{"compound": "(001) KOs2B2 surface", "space_group": "I4/mmm", "system": "same orientation, cut at a different position", "method": "r2SCAN", "surface energy [J/m²]": 0.8}